Ru(0001) (clean) vs. a-HfO2 (6.7 OH nm⁻²), initial uptake of HfCl4 after the inhibitor diethyl sulfide (100 Pa; a layer with a one-molecule gap in each cell wherever it stays), precursor at 10 Pa | transition-state theory on optB88-vdW//r2SCAN+rVV10 (no better than guessing on published processes) (remark: r2SCAN+rVV10 missed its lab check on sticking probabilities; first steps on ideal surfaces, not a film's selectivity; one patch of a glass that a learned potential made; this approach missed its lab check on selectivity; uptake on HfO2 may be too high; uptake on Ru(0001) is rough) | orders of magnitude by which uptake on Ru(0001) is faster than on HfO2 at 150 °C 0.0 | orders of magnitude by which uptake on Ru(0001) is faster than on HfO2 at 250 °C 0.0 | orders of magnitude by which uptake on Ru(0001) is faster than on HfO2 at 350 °C 0.0